Calculated properties

Formula  Space group  System  Method  Remark  Result  expt.
PtIn2  Fm-3m  (311) surface, 7.7 Å film  r2SCAN+SOC  doubtful: it includes the strain energy of another functional's geometry  surface energy γ 1.20 J/m2  -
monoclinic Y2VO5  No. 15  -  WC  -  calculated ε(lowest unoccupied) − ε(highest occupied) 0.050 eV  -
rhombohedral Cd4ZnSTe4  No. 160  -  HSE06  -  formation energy -0.61 eV/atom  -
rhombohedral K3RbCdP2  No. 160  -  r2SCAN+D3(BJ)  doubtful: it includes the strain energy of another functional's geometry  formation energy referenced to the R-3m phases of Rb4CdP2 and K4CdP2 3.642 meV per atom  -
orthorhombic Zr4Nb4Bi3Sb  No. 38  -  PBEsol  -  formation energy -0.32 eV/atom  -
hexagonal NiSn  No. 191  (10-11) surface, 11.4 Å film  r2SCAN  -  surface energy γ 1.17 J/m2  -
Cs2SnHgBr6  Fm-3m  neutral Sn interstitial, 40-atom cell, from the pure elements  MS1  doubtful: it includes the strain energy of another functional's geometry  defect formation energy 1.80 eV  -
tetragonal Sr3AlO4F  No. 140  Ge incorporated on the Al sublattice (GeAl), 1 in 4  PBEsol  doubtful: two programs disagree under PBEsol  substitution energy 5.06 eV  -
hexagonal Fe3As  No. 194  -  LDA  doubtful: it includes the strain energy of another functional's geometry  formation energy 0.06 eV/atom  -
hexagonal barium sulphide  No. 194  -  LDA  -  calculated band gap 1.71 eV  BaS (rock salt, Fm-3m): band gap 3.78 eV (indirect)
tetragonal La5Ag4Al  No. 123  -  HSE06  -  calculated band gap 0.00 eV  -
triclinic Al2Ga4P5As  No. 1  -  r2SCAN  -  hole effective mass (harmonic mean over directions) 0.259 m_e; shear modulus (VRH average) 53.98 GPa; Hill-averaged Young's modulus 133.9 GPa; formation energy referenced to the C2 phases of Ga6P5As and Al6P5As 4.593 meV per atom; Poisson's ratio (Hill) 0.240; HV (empirical estimate) 8.150 GPa  -